Calculated properties

Cd2SePo (I-42d, tetragonal) by PET-MAD-S 1.6 (machine-learned potential) -> formation energy per atom -0.56 eV/atom